Compound & Symmetry & System & Functional & Substitution energy [eV] \\
\hline
hexagonal Sb2Te & P-3m1 & P substituting for Sb (site 2 of 3), 1 in 24 & rVV10 & 0.79 \\